Computed values

alpha-Ga2O3 (R-3c), interstitial Al, charge +3, no free-carrier scattering, 1e20 defects/cm³, averaged over directions | r²SCAN + T-matrix and Boltzmann transport (remark: this method missed its lab check on dopants that give free carriers; the defect's scattering is probably a little low) | κ_lat at room temperature with defect-induced IFC changes alone (defect mass set to zero): 12.1 W/m-K